Simulation summary

HSEsol predicts that tetragonal Co4PdPt3 in #139 (remark: doubtful: it relaxed to a cell whose proportions differ from the given one's by over 8%) has a magnetic moment per atom of 1.29 μB per atom.

r²SCAN gives orthorhombic GaAlPBi in #25 (with the lattice vectors of GaAlPSb) a mean distance to the closest neighbouring atom of 2.460 Å and a ⟨d⟩ from the Bi site to its 4 NNs of 2.637 Å.

GGA-PBEsol gives cubic OsGe in #198 a lowest zone-center optical phonon frequency (negative if imaginary) of 94.70 cm⁻¹.

SevenNet-l3i5 (machine-learned potential) gives monoclinic Lu3S4 in #12 an E_form of -2.06 eV/atom.

SevenNet-l3i5 (machine-learned potential) predicts that orthorhombic Y6Zn3AlGa2 in #71 has a shear sound speed (polycrystalline) of 1.981 km/s and a Debye temperature from elastic constants of 232.8 K.

MS-PBEl gives tetragonal GeC in #136 a volume of 12.6 Å³ per atom.

MACE-MPA-0 (machine-learned potential) predicts that orthorhombic Cu2ZnSiS2Se2 in #42 ((001)-plane biaxial strain: -3%, cell clamped out of plane) has a lowest zone-center optical phonon frequency (negative if imaginary) of 64.39 cm⁻¹.

r²SCAN gives orthorhombic Sr4SSe3 in #47 a volume of 30.0 Å³ per atom.